DFT results

- AgLiHgSiTe4 (I-4): HSE06 crystallographic density Dx 5.720 g/cm^3, mean distance to the closest neighbouring atom 2.625 Å, a 6.240 Å, unit-cell parameter c 12.73 Å, ⟨dNN⟩ (Te site, 4-fold coordination) 2.726 Å
- B1 silver bromide: r²SCAN crystallographic density Dx 6.443 g/cm^3, mean distance to the closest neighbouring atom 2.892 Å, a 5.785 Å, ⟨dNN⟩ (Ag site, 6-fold coordination) 2.892 Å; vs lab value: density 6473 kg/m³ (cubic, 293 K), a = 5.774 Å (fcc)
- rhombohedral LuGaCO (#166): HSE06 crystallographic density Dx 8.645 g/cm^3, mean distance to the closest neighbouring atom 2.079 Å, a 3.410 Å, unit-cell parameter c 31.21 Å, ⟨dNN⟩ (Lu site, 6-fold coordination) 2.358 Å
- rhombohedral Nb3C2 (#167): r²SCAN crystallographic density Dx 7.727 g/cm^3, mean distance to the closest neighbouring atom 2.172 Å, a 5.475 Å, unit-cell parameter c 15.04 Å, ⟨dNN⟩ (Nb site, 4-fold coordination) 2.207 Å
- epsilon-FeSi-type nickel monosilicide, -1.2% uniaxial strain parallel to [001]: r²SCAN crystallographic density Dx 6.486 g/cm^3, mean distance to the closest neighbouring atom 2.334 Å, shortest Ni nearest-neighbour distance 2.334 Å, maximum first-shell bond length around nickel 2.423 Å, mean lateral strain ε_lat 0.527 %; vs lab value: unstrained NiSi (B31 (MnP type), Pnma): density 5.86 g/cm³
- tetragonal TiCu2Al (#123): r²SCAN crystallographic density Dx 6.126 g/cm^3, mean distance to the closest neighbouring atom 2.626 Å, a 4.036 Å, unit-cell parameter c 3.360 Å, ⟨dNN⟩ (Ti site, 12-fold coordination) 2.702 Å
- orthorhombic SrZn2O3 (#65): r²SCAN crystallographic density Dx 5.306 g/cm^3, mean distance to the closest neighbouring atom 2.034 Å, a 4.159 Å, cell length b 11.61 Å, unit-cell parameter c 3.454 Å, ⟨dNN⟩ (Zn site, 4-fold coordination) 2.004 Å
- orthorhombic Mg3CdSe4 (#65): HSE06 crystallographic density Dx 4.939 g/cm^3, mean distance to the closest neighbouring atom 2.741 Å, a 7.811 Å, cell length b 11.05 Å, unit-cell parameter c 3.906 Å, ⟨dNN⟩ (Cd site, 6-fold coordination) 2.804 Å
- monoclinic B2SiGe3P2 (#5): HSE06 crystallographic density Dx 4.192 g/cm^3, mean distance to the closest neighbouring atom 2.111 Å, a 11.29 Å, cell length b 5.087 Å, unit-cell parameter c 5.083 Å, conventional unit-cell parameter β 116.6 °
- MgAg2SnSSe3 (Cm): HSE06 crystallographic density Dx 4.885 g/cm^3, mean distance to the closest neighbouring atom 2.508 Å, a 8.266 Å, cell length b 8.361 Å, unit-cell parameter c 7.423 Å, conventional unit-cell parameter β 123.7 °
- orthorhombic MoRh (#65): r²SCAN crystallographic density Dx 11.25 g/cm^3, mean distance to the closest neighbouring atom 2.585 Å, a 6.405 Å, cell length b 6.616 Å, unit-cell parameter c 2.770 Å, ⟨dNN⟩ (Mo site, 11-fold coordination) 2.716 Å
- tetragonal CaScPt2Zn (#119): r²SCAN crystallographic density Dx 8.918 g/cm^3, mean distance to the closest neighbouring atom 2.752 Å, a 4.094 Å, unit-cell parameter c 12.01 Å, ⟨dNN⟩ (Ca site, 16-fold coordination) 3.408 Å